First-principles data

Calculations on the band of the umbrella of GeH3 bonded to Ge (one mode per cell) at the reacting site after the step GeH4(g) → GeH3* + H* (at the two atoms of one dimer (bare Si and bare Ge)) on Si(001)-(2×1):H surface (termination intact outside the sites involved) (simulation cell of 2.4 nm²) with rev-vdW-DF2 (remark: the product may have lower forms) yield a harmonic normal-mode frequency of 744 cm^-1.